compound & symmetry & method & remark & result \\
\hline
CuBO2 & I-42d, no. 122 & r2SCAN & - & phonon cutoff frequency 1062 cm^-1; maximum ωLO(Γ) 1062 cm^-1; mean vibrational frequency 497 cm^-1; TD derived from the average phonon frequency 954 K; maximum phonon gap 0 cm^-1; E_ZPE 92.5 meV/atom \\
MgFeCrO4 & P4122 & r2SCAN+U & - & phonon cutoff frequency 727 cm^-1; mean vibrational frequency 404 cm^-1; TD derived from the average phonon frequency 774 K; maximum phonon gap 10 cm^-1; E_ZPE 75.1 meV/atom; heat capacity per unit mass at constant volume and 298 K 0.646 J/(g K) \\
chalcopyrite copper aluminum diselenide & - & r2SCAN & - & phonon cutoff frequency 388 cm^-1; maximum ωLO(Γ) 388 cm^-1; mean vibrational frequency 187 cm^-1; TD derived from the average phonon frequency 359 K; maximum phonon gap 119 cm^-1; E_ZPE 34.8 meV/atom \\
Ag2CuAsSe4 & I-4, no. 82 & r2SCAN+rVV10 & has imaginary modes; may be too low, without LO-TO splitting & phonon cutoff frequency 256 cm^-1 \\
marcasite iron ditelluride & Pnnm, no. 58 & r2SCAN & - & phonon cutoff frequency 307 cm^-1; maximum ωLO(Γ) 307 cm^-1; mean vibrational frequency 176 cm^-1; TD derived from the average phonon frequency 338 K; maximum phonon gap 32 cm^-1; E_ZPE 32.8 meV/atom \\
cesium dodecachlorododecaborate (Cs2B12Cl12) & R-3, no. 148 & r2SCAN & - & phonon cutoff frequency 1053 cm^-1; mean vibrational frequency 432 cm^-1; TD derived from the average phonon frequency 829 K; maximum phonon gap 144 cm^-1; E_ZPE 80.4 meV/atom; heat capacity per unit mass at constant volume and 298 K 0.540 J/(g K) \\
Ca5FeO6 & C2/m, no. 12 & r2SCAN+U & - & phonon cutoff frequency 576 cm^-1; maximum ωLO(Γ) 576 cm^-1; mean vibrational frequency 292 cm^-1; TD derived from the average phonon frequency 561 K; maximum phonon gap 0 cm^-1; E_ZPE 54.4 meV/atom \\
Zn2(SeO3)F2 & Pnma & r2SCAN & - & phonon cutoff frequency 848 cm^-1; mean vibrational frequency 313 cm^-1; TD derived from the average phonon frequency 601 K; maximum phonon gap 112 cm^-1; E_ZPE 58.3 meV/atom; heat capacity per unit mass at constant volume and 298 K 0.545 J/(g K) \\
Dy4Te3S4 & C2/m, no. 12 & r2SCAN+rVV10 & - & phonon cutoff frequency 333 cm^-1 \\
La2Cu2O5 & P42/m, no. 84 & r2SCAN & - & phonon cutoff frequency 570 cm^-1; mean vibrational frequency 286 cm^-1; TD derived from the average phonon frequency 548 K; maximum phonon gap 0 cm^-1; E_ZPE 53.1 meV/atom; heat capacity per unit mass at constant volume and 298 K 0.387 J/(g K) \\
CsMnF4·2H2O & C2/c & r2SCAN+U & - & phonon cutoff frequency 3521 cm^-1; maximum ωLO(Γ) 3521 cm^-1; mean vibrational frequency 750 cm^-1; TD derived from the average phonon frequency 1439 K; maximum phonon gap 1723 cm^-1; E_ZPE 139.5 meV/atom \\
ZrTiN2 & P4/mmm & r2SCAN & - & phonon cutoff frequency 632 cm^-1; mean vibrational frequency 346 cm^-1; TD derived from the average phonon frequency 663 K; maximum phonon gap 99 cm^-1; E_ZPE 64.3 meV/atom; heat capacity per unit mass at constant volume and 298 K 0.465 J/(g K) \\
Ba2IrTaO6 & Fm-3m & r2SCAN & - & phonon cutoff frequency 807 cm^-1; mean vibrational frequency 317 cm^-1; TD derived from the average phonon frequency 609 K; maximum phonon gap 122 cm^-1; E_ZPE 59.0 meV/atom; heat capacity per unit mass at constant volume and 298 K 0.269 J/(g K) \\
NaBa4CuO4(CO3)2 & I-42m & r2SCAN & - & phonon cutoff frequency 1483 cm^-1; maximum ωLO(Γ) 1482 cm^-1; mean vibrational frequency 400 cm^-1; TD derived from the average phonon frequency 767 K; maximum phonon gap 317 cm^-1; E_ZPE 74.4 meV/atom \\
Zn2SiO5 & Imm2 & r2SCAN & - & phonon cutoff frequency 1107 cm^-1; maximum ωLO(Γ) 1107 cm^-1; mean vibrational frequency 424 cm^-1; TD derived from the average phonon frequency 813 K; maximum phonon gap 159 cm^-1; E_ZPE 78.8 meV/atom \\
CuAsS2 & Pnma, no. 62 & r2SCAN+rVV10 & - & phonon cutoff frequency 387 cm^-1; maximum ωLO(Γ) 387 cm^-1; mean vibrational frequency 195 cm^-1; TD derived from the average phonon frequency 373 K; maximum phonon gap 15 cm^-1; E_ZPE 36.2 meV/atom \\